Calculated properties

| formula | symmetry | case | theory | remark | result |
|---|---|---|---|---|---|
| rutile SnO2 | P42/mnm | N on O's site next to N on O's site, charge -1, spin 1/2, about Cs symmetry, nucleus: N with 3 Sn at 2.10 to 2.11 Å, part of the defect and with the most spin | r2SCAN on HSE06 geometries | - | quadrupole coupling eQVzz/h of ¹⁴N 3.75 MHz; net spin on the atom (in its Voronoi cell) 0.872 electrons |
| Si2Cl6 adsorbed on Si-terminated TaSi2(10-12) precovered with 6.5 CH3O per nm² | - | 1.53 nm² cell | rev-vdW-DF2 | - | longest Cl-Si bond length within the adsorbate 2.05 Å; Si-Si bond length within the adsorbate 2.34 Å |
| Pt(111), with a quarter layer of O in fcc hollows (2×2) | - | N atom (in C5H4N; bonded to 2 C, and to Pt of the surface) of reacted pyridine (split into C5H4N (on O and Pt) and H (on Pt)), coverage 0.94 per nm² | PBEsol ΔSCF on r2SCAN+rVV10 geometries | not checked against measurements; other products may be lower | core-level N 1s binding-energy shift (relative to N bonded to 2 C in gaseous pyridine, after adding the adsorbate-free surface's work function) 0.00 eV |
| the gas-phase ligand exchange Sn(CH3)4 + Si(CH3)3(N(CH3)2) → Sn(N(CH3)2)(CH3)3 + Si(CH3)4 | - | - | ωB97X-D3(BJ) | - | Sn-N distance (new bond in the first product) 2.03 Å; Sn-N Mayer bond order (new bond in the first product) 0.82; Hirshfeld charge on the Sn in the first product 0.56 e; Si-C distance (new bond in the second product) 1.88 Å; Si-C Mayer bond order (new bond in the second product) 1.12; Hirshfeld charge on the Si in the second product 0.39 e |